Hf₀.₇₅Zr₀.₂₅O₂:Ga (Pca2₁, 12.5% cation-site substitution, 3.12% of O sites vacant for charge balance), stress-free, one quasi-random Hf21Zr7Ga4O62 cell, uniform polarization reversal with the polar and spacer layers swapping roles / LDA (remark: not checked against measurements) / ferroelectric switching barrier: 59.3 meV per formula unit / energy of the switched state relative to the initial state, with the dopant sites unchanged: 48.7 meV per formula unit / spontaneous polarisation along c, taken as half the switched charge: 43.5 μC/cm2
Mg/Hf co-substituted wurtzite GaN with cation-site fractions of 8.33% Mg and 8.33% Hf, (0001) film at -2% biaxial strain, one quasi-random Ga40Mg4Hf4N48 cell, uniform polarization reversal through the layered hexagonal structure / HSE06 on r²SCAN+rVV10 geometries (remark: not checked against measurements) / ferroelectric switching barrier: 548.1 meV per formula unit
Hf₀.₅Zr₀.₅O₂:Zn (Pca2₁, 3.12% cation-site substitution, 1.56% of O sites vacant for charge balance), (111) film at 0% biaxial strain, one quasi-random Zr16Hf15ZnO63 cell, uniform polarization reversal with the polar and spacer layers swapping roles / HSE06 on r²SCAN+rVV10 geometries (remark: not checked against measurements) / ferroelectric switching barrier: 52.4 meV per formula unit
polar orthorhombic (Pca21) HfO₂ with Al on 3.12% of the cation sites and H on 1.56% of the anion sites, stress-free, one quasi-random Hf31AlO63H cell, uniform polarization reversal through the tetragonal structure / r²SCAN+rVV10 (remark: not checked against measurements; the tetragonal structure is distorted) / ferroelectric switching barrier: 79.0 meV per formula unit / energy of the switched state relative to the initial state, with the dopant sites unchanged: 15.9 meV per formula unit / spontaneous polarisation along c, taken as half the switched charge: 51.9 μC/cm2
ZrO₂:Be (Pca2₁, 3.12% cation-site substitution, 1.56% of O sites vacant for charge balance), (111) film at +2% biaxial strain, one quasi-random Zr31BeO63 cell, lowest unconstrained path found for polarization reversal in 32 formula units / LDA (remark: not checked against measurements) / ferroelectric switching barrier: 11.9 meV per formula unit
Ga/Gd co-substituted wurtzite AlN with cation-site fractions of 12.5% Ga and 12.5% Gd, stress-free, one quasi-random Al36Ga6Gd6N48 cell, uniform polarization reversal through the layered hexagonal structure / r²SCAN (remark: not checked against measurements) / ferroelectric switching barrier: 275.2 meV per formula unit / energy of the switched state relative to the initial state, with the dopant sites unchanged: -1.2 meV per formula unit
polar orthorhombic (Pca21) HfO2 with Sc on 3.12% of the cation sites and V on 3.12% of the cation sites, stress-free, one quasi-random Hf30ScVO64 cell, uniform polarization reversal with oxygen crossing the cation planes, through Pbcm / r²SCAN+rVV10 (remark: not checked against measurements) / ferroelectric switching barrier: 157.4 meV per formula unit / energy of the switched state relative to the initial state, with the dopant sites unchanged: -0.9 meV per formula unit / spontaneous polarisation along c, taken as half the switched charge: 71.7 μC/cm2
polar orthorhombic (Pca21) HfO2 with Sr on 6.25% of the cation sites and Nb on 12.5% of the cation sites, stress-free, one quasi-random Hf26Nb4Sr2O64 cell, uniform polarization reversal with the polar and spacer layers swapping roles / HSE06 on r²SCAN+rVV10 geometries (remark: not checked against measurements; may be too low, as this method's own top may lie elsewhere) / ferroelectric switching barrier: 13.3 meV per formula unit
polar orthorhombic (Pca21) Hf0.5Zr0.5O2 with Ce on 12.5% of the cation sites, (111) film at -2% biaxial strain, one quasi-random Hf14Zr14Ce4O64 cell, lowest unconstrained path found for polarization reversal in 32 formula units / LDA (remark: not checked against measurements) / ferroelectric switching barrier: 9.0 meV per formula unit
Hf₀.₅Zr₀.₅O₂:Sr (Pca2₁, 3.12% cation-site substitution, 1.56% of O sites vacant for charge balance), (111) film at -1% biaxial strain, one quasi-random Zr16Hf15SrO63 cell, uniform polarization reversal with the polar and spacer layers swapping roles / LDA (remark: not checked against measurements) / ferroelectric switching barrier: 53.4 meV per formula unit / energy of the switched state relative to the initial state, with the dopant sites unchanged: 28.1 meV per formula unit / spontaneous polarisation along c, taken as half the switched charge: 53.2 μC/cm2
Li/Ta co-substituted wurtzite AlN with cation-site fractions of 4.17% Li and 4.17% Ta, stress-free, one quasi-random Al44Li2Ta2N48 cell, uniform polarization reversal through the layered hexagonal structure / r²SCAN+rVV10 (remark: not checked against measurements) / ferroelectric switching barrier: 159.1 meV per formula unit / energy of the switched state relative to the initial state, with the dopant sites unchanged: 4.6 meV per formula unit / spontaneous polarisation along c, taken as half the switched charge: 130.8 μC/cm2
wurtzite AlN with Zn on 16.7% of the cation sites and Hf on 16.7% of the cation sites, (0001) film at -3% biaxial strain, one quasi-random Al32Zn8Hf8N48 cell, uniform polarization reversal through the layered hexagonal structure / r²SCAN+rVV10 (remark: not checked against measurements) / ferroelectric switching barrier: 522.0 meV per formula unit / energy of the switched state relative to the initial state, with the dopant sites unchanged: -8.1 meV per formula unit / spontaneous polarisation along c, taken as half the switched charge: 137.4 μC/cm2